DFT results

Compound & Case & Functional & Remark & Average energy of the lowest majority-spin W d-like level in the conduction band referenced to the VBM [eV] & E_min(W d, majority spin, CB) − E_VBM [eV] & Upper edge of the lowest majority-spin W d band in the conduction band, above the VBM [eV] & Electron filling of the lowest-lying majority-spin tungsten d level within the conduction band [%] & W weight of the lowest majority-spin W d level in the conduction band [%] \\
\hline
Zn2SnO4 (P4122) doped to 3.1×10²¹ cm⁻³ with W on the Sn sublattice (25% of sites) & periodic dopants in charge state q = 0, undoped lattice parameters from r2SCAN, w/o SOC & r²SCAN & not checked against measurements; dopant states pin the Fermi level, so the carrier count is an estimate & 2.54 & 2.33 & 2.70 & 97 & 73 \\